amorphous WO₃ with 4.1 OH/nm² (model of the native oxide on W), MoCl5 adsorbed on a full inhibitor layer of bis(dimethylamino)dimethylsilane (bound by SiMe2(NMe2)2 + 2 H* → SiC4H13N* + C2H7N; 2.0 per nm²), less one molecule per cell,, 1.46 nm² supercell, gas pressure 10 Pa; transition-state theory on optB88-vdW//r2SCAN+rVV10 (remark: not checked against measurements; one patch of a glass that a learned potential made; with estimated vibrations); log10 of the equilibrium site occupancy (fraction of sites) by the intact molecule at 400 °C, neglecting reactions -0.2
amorphous SiO₂ film surface with an areal OH density of 4.1/nm², ethanol adsorbed, 1.45 nm² supercell, gas pressure 10 Pa; transition-state theory on r2SCAN+rVV10 (remark: not checked against measurements; one patch of a glass that a learned potential made; the slab has a lower form); log10 of the equilibrium site occupancy (fraction of sites) by the intact molecule at 250 °C, neglecting reactions -3.8
bare Ru(0001) surface, diethyl disulfide adsorbed, 1.01 nm² supercell, gas pressure 10 Pa; transition-state theory on optB88-vdW//r2SCAN+rVV10 (remark: not checked against measurements); log10 of the equilibrium site occupancy (fraction of sites) by the intact molecule at 250 °C, neglecting reactions -5.3
amorphous HfO₂ film surface with an areal OH density of 6.7/nm², MoO2Cl2 adsorbed on a full inhibitor layer of trimethoxy(propyl)silane (bound by Si(nPr)(OMe)3 + H* → SiC5H13O2* + CH4O; 2.5 per nm²), 1.19 nm² supercell, gas pressure 10 Pa; transition-state theory on HSE06-D3(BJ)//r2SCAN+rVV10 (remark: not checked against measurements; one patch of a glass that a learned potential made; with estimated vibrations); log10 of the equilibrium site occupancy (fraction of sites) by the intact molecule at 400 °C, neglecting reactions -9.7